crystal & space group & method & colour CIELAB (L*) & colour CIELAB (a*) & colour CIELAB (b*) & colour CIELAB (C*) \\
\hline
La2Cu5Ge3 & Ibam, orthorhombic & DFT (r2SCAN) & 71 & 4 & -1 & 4 \\
Ti2RuIr & P4/mmm, tetragonal & DFT (r2SCAN) & 78 & 1 & -4 & 4 \\
Zr2AgAl & Pmmm, orthorhombic & DFT (r2SCAN) & 78 & 0.00 & 4 & 4 \\
LaNi2Si & Cmcm, orthorhombic & DFT (r2SCAN) & 78 & -3 & 5 & 6 \\
SrIrGa2 & Cmcm, orthorhombic & DFT (r2SCAN) & 80 & -1 & 13 & 13 \\
Ti2Au2In & P4/mbm, tetragonal & DFT (r2SCAN) & 80 & -1 & 3 & 3 \\
CaFe3Ge2 & P63/mmc & DFT (r2SCAN) & 76 & 3 & 8 & 9 \\
Cu5Al2Si & Pbam, orthorhombic & DFT (r2SCAN) & 85 & -1 & 0.00 & 1 \\
SrPt2Ge & Pnma & DFT (r2SCAN) & 75 & -3 & -1 & 3 \\
Ca2Ir4GeAs3 & P-4m2, tetragonal & DFT (r2SCAN) & 76 & 0.00 & 10 & 10 \\
Sr3In9Sn2 & Immm, orthorhombic & DFT (r2SCAN) & 84 & 0.00 & -3 & 3 \\
Cu2Ag5Au4 & P2/m, monoclinic & DFT (r2SCAN) & 86 & 3 & 9 & 10 \\
Cu5GaAl2 & I4/mmm, tetragonal & DFT (r2SCAN) & 82 & 2 & 1 & 2 \\
NiIr3 & Imm2, orthorhombic & DFT (r2SCAN) & 86 & 1 & 1 & 1 \\
Y3Pd7Ge2 & I4/mmm & DFT (r2SCAN) & 79 & -3 & 7 & 7 \\
CaPd2Bi3 & Pmc2_1, orthorhombic & r²SCAN+rVV10 & 81 & 0.00 & 5 & 5 \\
VFe2Zn & Fm-3m, cubic & DFT (r2SCAN) & 80 & -4 & 2 & 4 \\
Hf3Rh4Si4 & Immm, orthorhombic & DFT (r2SCAN) & 76 & 2 & -1 & 2 \\
MoIrPt & Imm2, orthorhombic & DFT (r2SCAN) & 85 & -1 & -1 & 1 \\
CaYPt & C2/m, monoclinic & DFT (r2SCAN) & 78 & -3 & 14 & 15 \\
Y2Rh3IrSi4 & P-4m2, tetragonal & DFT (r2SCAN) & 77 & -4 & 10 & 11 \\
TiFe4Pt & F-43m, cubic & DFT (r2SCAN) & 82 & -1 & 7 & 7 \\
Ca2MgIr4Sn3 & P-4m2, tetragonal & DFT (r2SCAN) & 79 & 2 & 2 & 3 \\
Sc2Rh5SnSi2 & P4/mbm & DFT (r2SCAN) & 75 & 1 & 6 & 6 \\
MgRuIr2Ga4 & R-3m, rhombohedral & DFT (r2SCAN) & 78 & 3 & 5 & 6 \\
Sr2BiZrO6 & P21/c & DFT (r2SCAN) & 54 & -20 & 25 & 32 \\
HfPd4Au3 & P4/mmm & DFT (r2SCAN) & 84 & -1 & -1 & 1 \\
Ti2CuB2 & Cmmm, orthorhombic & DFT (r2SCAN) & 75 & -4 & 6 & 7 \\
Sr2Pd6AuSb & C2/m, monoclinic & DFT (r2SCAN) & 79 & -1 & 3 & 3 \\
Sr2MgIn3Al4 & P-4m2, tetragonal & DFT (r2SCAN) & 82 & 3 & -2 & 4 \\
Sc2PtSi3 & Fmmm, orthorhombic & DFT (r2SCAN) & 77 & -3 & 5 & 6 \\
LaAuZn2Ge & Imm2, orthorhombic & DFT (r2SCAN) & 77 & -1 & -1 & 1 \\